{"formula": "PtSn2Se6", "sg": "R-3", "xc": "HSE06+D3(BJ)", "lowest Γ-point phonon frequency excluding acoustic modes (imaginary reported as negative) [cm-1]": 62.01}
{"formula": "Mg2ScSn", "sg": "P4/mmm", "case": "biaxially strained by -1.2% in the (001) plane", "xc": "CHGNet 0.3.0 (machine-learned potential)", "atomic volume [Å³ per atom]": 22.2}
{"formula": "ScZrN", "sg": "P-6m2", "case": "+1.5% biaxial strain in the (11-20) plane", "xc": "r2SCAN", "lowest Γ-point phonon frequency excluding acoustic modes (imaginary reported as negative) [cm-1]": 41.58}
{"formula": "ordered Sn0.25Ge0.75Se2", "sg": "C2", "xc": "PBEsol+D3(BJ)", "hole conductivity effective mass (directional harmonic mean) [m₀]": 0.392}
{"formula": "N2O", "sg": "Pnma", "case": "pressure: 1 GPa", "xc": "rVV10", "atomic volume [Å³ per atom]": 13.6}
{"formula": "Al7P2As3Sb2", "sg": "R3m", "xc": "r2SCAN", "lowest Γ-point phonon frequency excluding acoustic modes (imaginary reported as negative) [cm-1]": 38.59}
{"formula": "IrRhZnGa", "sg": "F-43m", "xc": "AM05", "density of states within about 0.2 eV of the Fermi energy [states/eV per atom]": 0.248, "average band velocity magnitude at E_F [10⁵ m/s]": 9.008}
{"formula": "ordered Cs0.25Rb0.5Na0.25F", "sg": "Imm2", "xc": "PET-MAD-S 1.6 (machine-learned potential)", "atomic volume [Å³ per atom]": 21.5}
{"formula": "ordered Mg0.5Cd0.5Se", "sg": "P-4m2", "xc": "PBEsol", "remark": "without LO-TO splitting", "ω_max(Γ) [cm-1]": 308}
{"formula": "SrThCl6", "sg": "R-3", "case": "under +0.75% shear between [11-20] and [0001]", "xc": "r2SCAN", "remark": "without LO-TO splitting", "ω_max(Γ) [cm-1]": 302}
{"formula": "NbRuRhAl", "sg": "I-4m2", "xc": "HSE06", "calculated E_g [eV]": 0.00}
{"formula": "LiCdSeI", "sg": "R3m", "xc": "GW (G0W0@PBE)", "calculated minimum direct band gap [eV]": 2.463}
{"formula": "Nb6Al2InC3", "sg": "Cm", "xc": "r2SCAN", "calculated E_g [eV]": 0.00}
{"formula": "CuPdAg4", "sg": "Pmmm", "xc": "PBEsol", "remark": "doubtful", "density of states within about 0.2 eV of the Fermi energy [states/eV per atom]": 0.264}
{"formula": "ordered Sc0.25Ga0.25Al0.5N", "sg": "P2/m", "xc": "PBEsol", "atomic volume [Å³ per atom]": 9.3}
{"formula": "Sr2Cu2Ga", "sg": "Immm", "xc": "HSE06", "remark": "doubtful: it includes the strain energy of another functional's geometry", "heat of formation [eV atom⁻¹]": -0.20}